| crystal | symmetry | system | measured | theory | remark | phonon-induced electrical resistivity parallel to the basal plane at 300 K [μΩ·cm] | ρ_ph(300 K) along c [μΩ·cm] | dimensionless electron–phonon coupling λ_el-ph | electron mean free path (EMFP) at 300 K [nm] |
|---|---|---|---|---|---|---|---|---|---|
| RuRh4Al5 | P4/m, no. 83 | - | - | r2SCAN | - | 2.951 | 3.421 | 0.054 | 78.99 |
| BaCaPt2N2 | P-4m2, no. 115 | - | - | r2SCAN | doubtful | 3.906 | 130.8 | 0.110 | 29.68 |
| MgYCu2Ga2 | P-3m1, no. 164 | using the MgYIr2Ga2 cell parameters | - | PBEsol | - | 21.20 | 18.40 | 0.527 | 5.995 |
| gold | - | [001] axis strained by +3%, remaining dimensions unchanged | unstrained Au (Fm-3m): resistivity = 2.4 μΩ cm (300 K), resistivity = 2.35 μΩ cm (bulk), electron–phonon coupling constant = 0.13 (femtosecond pump-probe reflectivity) | PBEsol | - | 2.874 | 2.928 | 0.197 | 30.66 |
| MgPdInSn | P3m1, no. 156 | - | - | r2SCAN | - | 12.61 | 18.64 | 0.411 | 10.83 |
| SrNiSi2 | R3m | - | - | r2SCAN | - | 18.02 | 60.69 | 0.246 | 11.58 |
| CuAl3 | P-3m1, no. 164 | - | - | PBEsol | - | 4.756 | 4.371 | 0.361 | 17.15 |
| WPtRu | P4/nmm | on the lattice of WPtCu | - | PBEsol | - | 13.62 | 63.72 | 0.457 | 5.275 |